Calculated properties

Task: estimate the DD-PBE0 on HSE06 geometries result for Lu on Hf's site next to W on Hf's site in monoclinic HfO2 (P21/c) (charge 0, spin 1/2, about C1 symmetry, nucleus: O with 1 W at 1.93 Å and 2 Hf at 2.15 to 2.17 Å, 1.93 Å from the atom with the most spin) (remark: the sign means little, as η is near 1).
Answer: quadrupole coupling eQVzz/h of ¹⁷O -2.54 MHz

Q: What does r²SCAN on HSE06 geometries give for the gallium–titanium complex (Ga_Zr–Ti_Zr) in monoclinic ZrO2 (No. 14) (charge 0, spin 1/2, about C1 symmetry, nucleus: O with 1 Ti at 1.96 Å and 1 Zr at 2.15 Å, with the most spin) (remark: a lower, rearranged state exists)?
A: The quadrupole coupling eQVzz/h of ¹⁷O is -12.4 MHz and the net spin on the atom (in its Voronoi cell) is 0.760 electrons.

Task: estimate the r²SCAN on HSE06 geometries result for Ca on Al's site in alpha-Al2O3 (R-3c) (charge +1, spin 1, about C1 symmetry, nucleus: O with 3 Al at 1.87 to 1.96 Å, 1 O at 2.13 Å and 1 Ca at 2.16 Å, 2.13 Å from the atom with the most spin).
Answer: quadrupole coupling eQVzz/h of ¹⁷O -6.50 MHz and net spin on the atom (in its Voronoi cell) 0.433 electrons